Simulation summary

MnO (manganese monoxide) (No. 61) by HSE06 → ΔH_f -1.89 eV/atom; vs lab value: MnO (cubic, Fm-3m): formation enthalpy = -385.1 kJ/mol (298 K)
BiCsMg (No. 129) by r2SCAN → ΔH_f -0.63 eV/atom
B2CMn2Nb (No. 65) by PBE → ΔH_f -0.49 eV/atom
CrO6RaSrTa (No. 216) by r2SCAN → ΔH_f -3.06 eV/atom
IrP3Si3 (No. 8) by r2SCAN+rVV10 → ΔH_f -0.53 eV/atom
CdNaSb (No. 62) by PBE → ΔH_f -0.34 eV/atom
F6HLu2Na (No. 12) by HSE06 → ΔH_f -3.46 eV/atom
Cs2CdICl3 (P21/m) by r2SCAN+rVV10 → ΔH_f -1.81 eV/atom
Cs4CaCr3I12 (Im-3) by r2SCAN → ΔH_f -1.26 eV/atom
Cu2CdGeS4 (copper cadmium germanium sulfide) (No. 36) by r2SCAN → ΔH_f -0.50 eV/atom
Cl6RbV (No. 216) by PBE → ΔH_f -1.30 eV/atom
Ag5Br2S4V (No. 38) by r2SCAN → ΔH_f -0.47 eV/atom
RbLiCd3S4 (R3m) by r2SCAN → ΔH_f -1.03 eV/atom
LiTlO2 (Pmc21) by r2SCAN → ΔH_f -1.24 eV/atom
Cl2F4K3Ti (No. 53) by r2SCAN+U → ΔH_f -2.98 eV/atom
Br6Ca2Sr (No. 162) by PBE → ΔH_f -2.09 eV/atom